entrance-channel complex for gas-phase formation of Cu(SiClF2) from CuCl and SiF2 by insertion, singlet spin state
functional: PBE0-D3(BJ)//ωB97X-D3(BJ)
remark: not checked against measurements
enthalpy at 298 K with respect to the infinitely separated reactants: -150.7 kJ mol⁻¹

reactant-side complex (gas-phase protolysis, IrF6 + CH3OH → Ir(CH3O)F5 + HF), quartet electronic state
functional: r²SCAN-D4//ωB97X-D3(BJ)
remark: not checked against measurements; strong spin-orbit coupling is left out
enthalpy at 298 K with respect to the infinitely separated reactants: 20.4 kJ mol⁻¹

MoH(O)2F···Al(CH3)2F product complex formed by gas-phase ligand exchange between MoO2F2 and AlH(CH3)2, singlet spin state
functional: ωB97M-V//ωB97X-D3(BJ)
remark: not checked against measurements
enthalpy at 298 K with respect to the infinitely separated reactants: -181.7 kJ mol⁻¹

precursor complex for gas-phase formation of MoO(NH2NH)(OH)Br2 by addition of MoO2Br2 and N2H4, singlet spin state
functional: PBE0-D3(BJ)//ωB97X-D3(BJ)
remark: not checked against measurements
enthalpy at 298 K with respect to the infinitely separated reactants: -81.6 kJ mol⁻¹

reactant complex of the gas-phase ligand exchange Cu(iPr-amd) + BH3 → CuH + BH2N(C(CH3)(NCH(CH3)2))(CH(CH3)2), singlet; iPr-amd: N,N'-diisopropylacetamidinate
functional: r²SCAN-D4//ωB97X-D3(BJ)
remark: not checked against measurements
enthalpy at 298 K with respect to the infinitely separated reactants: -169.4 kJ mol⁻¹

the reactant complex of the gas-phase reaction NH3 + cyclo[OSiH2OSiH2] → NH2SiH2OSiH2OH, singlet; second reactant: a molecular model of a siloxane ring of two Si; surface modeled: silica
functional: PW6B95-D3(BJ)//ωB97X-D3(BJ)
remark: not checked against measurements
enthalpy at 298 K with respect to the infinitely separated reactants: -40.1 kJ mol⁻¹

intermediate of the gas-phase ligand exchange Ti(N(CH3)2)2Cl2 + AlH3 → TiH(N(CH3)2)Cl2 + AlH2(N(CH3)2), 2S+1 = 1, both reactant-side and product-side bonds present
functional: PBE0-D3(BJ)//ωB97X-D3(BJ)
remark: not checked against measurements
enthalpy at 298 K with respect to the infinitely separated reactants: -134.6 kJ mol⁻¹

product complex of the gas-phase protolysis Nb((CH3)3CN)(N(CH3)2)3 + HCl → Nb((CH3)3CN)(N(CH3)2)2Cl + HN(CH3)2, singlet spin state
functional: PW6B95-D3(BJ)//ωB97X-D3(BJ)
remark: not checked against measurements
enthalpy at 298 K with respect to the infinitely separated reactants: -154.0 kJ mol⁻¹

the product complex of the gas-phase ligand exchange MoO2Cl2 + SiH(CH3)3 → MoH(O)2Cl + SiCl(CH3)3, singlet
functional: ωB97M-V//ωB97X-D3(BJ)
remark: not checked against measurements
enthalpy at 298 K with respect to the infinitely separated reactants: -18.6 kJ mol⁻¹

precursor complex in the gas-phase ligand metathesis of RhCl(CO)2 with SiH2I2 giving RhI(CO)2 and SiH2ClI, singlet spin state
functional: PBE0-D3(BJ)//ωB97X-D3(BJ)
remark: not checked against measurements
enthalpy at 298 K with respect to the infinitely separated reactants: -92.7 kJ mol⁻¹

reactant-side complex (gas-phase protolysis, AlF3 + CH3OH → Al(CH3O)F2 + HF), singlet spin state
functional: ωB97M-V//ωB97X-D3(BJ)
remark: not checked against measurements
enthalpy at 298 K with respect to the infinitely separated reactants: -140.6 kJ mol⁻¹

MoHI3···AlH2I product complex formed by gas-phase ligand exchange between MoI4 and AlH3, triplet state
functional: PBE0-D3(BJ)//ωB97X-D3(BJ)
remark: not checked against measurements
enthalpy at 298 K with respect to the infinitely separated reactants: -142.3 kJ mol⁻¹